First-principles data

When SnCl4 adsorbed on Ge(100) (2×1) reconstructed surface with every dimer atom capped by one H (1.28 nm² surface unit cell) is calculated with r2SCAN+rVV10, the change in the cell's dipole moment on adsorption (positive if its positive end points outward) is -0.08 e Å, the zero-point correction to the adsorption energy is 0.01 eV and the harmonic entropy of adsorption (250 °C, 1 bar) is -154 J/(mol K).

We ran r2SCAN+rVV10 on H2 adsorbed on a full inhibitor layer of 3-hexyne (bound by hexyne → C6H9* + ½ H2; 2.8 per nm²) on TiN(100) (clean surface) (1.78 nm² surface unit cell) and found that its change in the cell's dipole moment on adsorption (positive if its positive end points outward) is 0.00 e Å, its change in work function on adsorption is 0.00 eV, its zero-point correction to the adsorption energy is 0.13 eV and its harmonic entropy of adsorption (250 °C, 1 bar) is -111 J/(mol K).

We ran r2SCAN+rVV10 on ethanethiol adsorbed on non-crystalline SiO$_{2}$ with 4.1 surface OH groups per square nanometer (1.45 nm² surface unit cell) (remark: one patch of a glass that a learned potential made; the slab has a lower form) and found that its change in the cell's dipole moment on adsorption (positive if its positive end points outward) is -0.10 e Å, its zero-point correction to the adsorption energy is 0.03 eV and its harmonic entropy of adsorption (250 °C, 1 bar) is -150 J/(mol K).

We ran r2SCAN+rVV10 on GeH4 adsorbed on a-Si$_{3}$N$_{4}$ with 4.3 NH$_{2}$/nm² and 4.3 NH/nm² (1.16 nm² surface unit cell) (remark: one patch of a glass that a learned potential made; the slab has a lower form) and found that its change in the cell's dipole moment on adsorption (positive if its positive end points outward) is -0.10 e Å, its zero-point correction to the adsorption energy is 0.04 eV and its harmonic entropy of adsorption (250 °C, 1 bar) is -122 J/(mol K).

When 3-hexyne adsorbed on bare Cu(111) (0.88 nm² cell) is calculated with r2SCAN+rVV10, the change in the cell's dipole moment on adsorption (positive if its positive end points outward) is 0.46 e Å, the change in work function on adsorption is -0.95 eV, the zero-point correction to the adsorption energy is 0.00 eV and the harmonic entropy of adsorption (250 °C, 1 bar) is -201 J/(mol K).

When chlorotrimethylsilane adsorbed on non-crystalline Al$_{2}$O$_{3}$ with 7.2 surface OH groups per square nanometer (1.11 nm² surface unit cell) is calculated with r2SCAN+rVV10 (remark: one patch of a glass that a learned potential made; the slab has a lower form), the change in the cell's dipole moment on adsorption (positive if its positive end points outward) is 0.01 e Å, the zero-point correction to the adsorption energy is 0.03 eV and the harmonic entropy of adsorption (250 °C, 1 bar) is -159 J/(mol K).

We ran r2SCAN+rVV10 on MoOCl4 adsorbed on bare NiSi(010) slab cut from the Pnma cell with b as its shortest edge (1.13 nm² surface unit cell) (remark: the slab has a lower form) and found that its change in the cell's dipole moment on adsorption (positive if its positive end points outward) is -0.30 e Å, its change in work function on adsorption is 0.48 eV, its zero-point correction to the adsorption energy is 0.03 eV and its harmonic entropy of adsorption (250 °C, 1 bar) is -189 J/(mol K).

When 3-hexyne adsorbed on Cu$_{2}$O(100) with 5.6×10¹⁴ cm⁻² bridging OH (copper native oxide model) (1.43 nm² surface unit cell) is calculated with r2SCAN+rVV10, the change in the cell's dipole moment on adsorption (positive if its positive end points outward) is 0.19 e Å, the zero-point correction to the adsorption energy is 0.02 eV and the harmonic entropy of adsorption (250 °C, 1 bar) is -165 J/(mol K).

We ran r2SCAN+rVV10 on (ethylcyclopentadienyl)(pyrrolyl)ruthenium adsorbed on clean (0001) facet of Co (0.84 nm² surface unit cell) (remark: crowded by its periodic images; the adsorbed molecule has a nearly broken bond) and found that its change in the cell's dipole moment on adsorption (positive if its positive end points outward) is 0.83 e Å, its change in work function on adsorption is -1.78 eV, its zero-point correction to the adsorption energy is -0.09 eV and its harmonic entropy of adsorption (250 °C, 1 bar) is -187 J/(mol K).

We ran r2SCAN+rVV10 on tetrakis(dimethylamido)hafnium adsorbed on clean (110) facet of Mo (1.12 nm² surface unit cell) and found that its change in the cell's dipole moment on adsorption (positive if its positive end points outward) is 1.02 e Å, its change in work function on adsorption is -1.68 eV, its zero-point correction to the adsorption energy is 0.01 eV and its harmonic entropy of adsorption (250 °C, 1 bar) is -293 J/(mol K).

When butanethiol adsorbed on amorphous InGaZnO4 with 6.9 OH per nm² (1.16 nm² cell) is calculated with r2SCAN+rVV10 (remark: one patch of a glass that a learned potential made; the slab has a lower form), the change in the cell's dipole moment on adsorption (positive if its positive end points outward) is 0.19 e Å, the zero-point correction to the adsorption energy is 0.05 eV and the harmonic entropy of adsorption (250 °C, 1 bar) is -189 J/(mol K).

We ran r2SCAN+rVV10 on H2 adsorbed on amorphous HfO2 with 6.7 OH per nm², carrying the product of MoCl5 → MoCl4* + Cl* (1.19 nm² cell) (remark: one patch of a glass that a learned potential made) and found that its change in the cell's dipole moment on adsorption (positive if its positive end points outward) is 0.01 e Å, its zero-point correction to the adsorption energy is 0.06 eV and its harmonic entropy of adsorption (250 °C, 1 bar) is -77 J/(mol K).

We ran r2SCAN+rVV10 on (1-ethyl-1,4-cyclohexadiene)(ethylbenzene)ruthenium adsorbed on clean (110) facet of W (1.13 nm² surface unit cell) (remark: crowded by its periodic images; the adsorbed molecule has a nearly broken bond) and found that its change in the cell's dipole moment on adsorption (positive if its positive end points outward) is 1.02 e Å, its change in work function on adsorption is -1.64 eV, its zero-point correction to the adsorption energy is -0.24 eV and its harmonic entropy of adsorption (250 °C, 1 bar) is -251 J/(mol K).

When SiH4 adsorbed on Si(100) (2×1) reconstructed surface with every dimer atom capped by one Cl (1.18 nm² surface unit cell) is calculated with r2SCAN+rVV10, the change in the cell's dipole moment on adsorption (positive if its positive end points outward) is 0.00 e Å, the zero-point correction to the adsorption energy is 0.02 eV and the harmonic entropy of adsorption (250 °C, 1 bar) is -89 J/(mol K).

We ran r2SCAN+rVV10 on tricarbonyl(trimethylenemethane)ruthenium adsorbed on amorphous MoO$_{3}$ with 4.1 OH/nm² (model of the native oxide on Mo) (1.46 nm² surface unit cell) (remark: one patch of a glass that a learned potential made) and found that its change in the cell's dipole moment on adsorption (positive if its positive end points outward) is 0.11 e Å, its zero-point correction to the adsorption energy is 0.02 eV and its harmonic entropy of adsorption (250 °C, 1 bar) is -178 J/(mol K).

We ran r2SCAN+rVV10 on MoF6 adsorbed on TiC(100) (clean surface) (1.21 nm² surface unit cell) and found that its change in the cell's dipole moment on adsorption (positive if its positive end points outward) is -0.93 e Å, its change in work function on adsorption is 1.42 eV, its zero-point correction to the adsorption energy is 0.04 eV and its harmonic entropy of adsorption (250 °C, 1 bar) is -198 J/(mol K).